| compound | space group | theory | result |
|---|---|---|---|
| Ni₂Pd₃Ag | P4/mmm | r2SCAN | density ρ 10.80 g/cc; energy above the convex hull of competing phases 45 meV per atom; cohesive energy (E_coh) 4.07 eV atom⁻¹; total DOS at the Fermi energy 1.01 per eV per atom |
| quadruple perovskite CaCu3Fe4O12 | Im-3 | r2SCAN+U | cell volume per atom 10 Å³ per atom |